1. ZrPt5As in P4/mmm, Sn substituting for As, 1 in 4: DFT (LDA) (remark: doubtful: it includes the strain energy of another functional's geometry) ΔE_sub -0.30 eV
2. Ca2Mg3Ir in P63/mmc, no. 194, Na replacing Ca, 1 out of 12: DFT-PBEsol ΔE_sub 0.67 eV
3. SrMg2PtSi in I4mm, Ag substituting for Pt, 1 in 5: rMS-RPBEl (remark: doubtful: it includes the strain energy of another functional's geometry) ΔE_sub 1.24 eV
4. TiNi4P2 in P42/mnm, no. 136, As replacing P, 1 out of 8: DFT-PBEsol ΔE_sub 1.13 eV
5. Sb2AsS2 in C2/m, W substituting for As, 1 in 6: PET-MAD-S 1.6+D3(BJ) (machine-learned potential) ΔE_sub 3.55 eV
6. MgCN2 in R-3m, no. 166, Ge replacing N, 1 out of 32: DFT-r2SCAN ΔE_sub 6.77 eV
7. SnGe3Si2N8 in R-3m, no. 166, Ga replacing Si, 1 out of 4: DFT-PBEsol ΔE_sub 2.37 eV
8. SrCoGa5 in P4/mmm, no. 123, Ge replacing Ga (12-fold site), 1 out of 20: PET-MAD-S 1.6 (machine-learned potential) ΔE_sub -0.07 eV